Crystal, Space group, Theory, Remark, Result
cubic Ta-Pt compound TaPt3, "Pm-3m, No. 221", DFT-PBEsol, -, "near-Fermi-level density of states (DOS, window half-width ≈ 0.2 eV) 1.257 states/eV per atom; mean Fermi velocity ⟨vF⟩ 2.572 10⁵ m/s; shear modulus (VRH average) 81.48 GPa; Young's modulus (Voigt–Reuss–Hill average) 223.5 GPa; elastic stiffness coefficient c11 402.2 GPa; elastic stiffness coefficient c12 233.9 GPa"
triclinic Ag2AlInSe2Te2, "P1, No. 1", DFT (LDA), doubtful: it includes the strain energy of another functional's geometry, ΔHf -0.32 eV per atom